MACE-MPA-0 (machine-learned potential) predicts that AuAgIn8 [C222, #21] has a lowest optical phonon at the zone centre (negative if imaginary) of 29.22 cm⁻¹.

PBE gives KSn2Cl5 [I4/mcm] (at 1 GPa) a lowest optical phonon at the zone centre (negative if imaginary) of 31.90 cm⁻¹, a mean electronic relative permittivity of 4.212, a long-wavelength refractive index (mean over directions) of 2.052 and a birefringence (extraordinary less ordinary index) of -0.305.

PBE predicts that MgCd2SSe2 [P-3m1, #164] (lattice parameters set to MgPb2SSe2 values) has a lowest optical phonon at the zone centre (negative if imaginary) of -114.2 cm⁻¹.

PBE gives Na3Cl2I [P-3m1] (+2.4% biaxial strain in the (0001) plane) a lowest optical phonon at the zone centre (negative if imaginary) of 54.79 cm⁻¹ and a mean electronic relative permittivity of 2.803.

MACE-MPA-0 (machine-learned potential) predicts that TiMoRu2 [P4/mmm, #123] has a lowest optical phonon at the zone centre (negative if imaginary) of 106.5 cm⁻¹.

Vashishta (force field) predicts that α-quartz SiO2 [P3121] (-0.5% biaxial strain in the (0001) plane) has a lowest optical phonon at the zone centre (negative if imaginary) of 115.0 cm⁻¹.

PET-OMat-S (machine-learned potential) predicts that YTl2GaSe4 [P2/m, #10] has a lowest optical phonon at the zone centre (negative if imaginary) of -48.53 cm⁻¹.

Stillinger-Weber (force field) gives a sheet of W2SeTe3 (+3% uniaxial strain in its plane, at right angles to a shortest lattice vector, other dimensions held) a lowest optical phonon at the zone centre (negative if imaginary) of 90.17 cm⁻¹.

LDA gives Sn2InN [P6_3/mmc, #194] a lowest optical phonon at the zone centre (negative if imaginary) of -46.48 cm⁻¹.

PBEsol gives CaCl2-type CaBr2 [Pnnm] a lowest optical phonon at the zone centre (negative if imaginary) of 36.31 cm⁻¹, a mean electronic relative permittivity of 3.312 and a long-wavelength refractive index (mean over directions) of 1.820.

PET-OMAD-S (machine-learned potential) predicts that TiSiC2 [P6_3mc, #186] (+2% biaxial strain in (0001), no Poisson relaxation) has a lowest optical phonon at the zone centre (negative if imaginary) of 113.8 cm⁻¹.

MS2 predicts that SiGe [R-3m] (+2% biaxial strain in the (0001) plane) has a lowest optical phonon at the zone centre (negative if imaginary) of 87.86 cm⁻¹.

PBEsol predicts that ordered YSc0.5In0.5N2 [R3m, #160] ((0001) plane strained biaxially by -1.5%) has a lowest optical phonon at the zone centre (negative if imaginary) of 94.16 cm⁻¹.

MACE-MPA-0 (machine-learned potential) gives a 2D sheet of GeBi2Te4 a lowest optical phonon at the zone centre (negative if imaginary) of 25.48 cm⁻¹.

PBE gives TiSiO4 [Cmmm, #65] (remark: doubtful) a lowest optical phonon at the zone centre (negative if imaginary) of 25.68 cm⁻¹.

PBEsol predicts that PbBi2TiO6 [R3, #146] (+2% biaxial strain in (0001), no Poisson relaxation) has a lowest optical phonon at the zone centre (negative if imaginary) of 71.03 cm⁻¹, a mean electronic relative permittivity of 7.425, a long-wavelength refractive index (mean over directions) of 2.725 and a birefringence (extraordinary less ordinary index) of -0.248.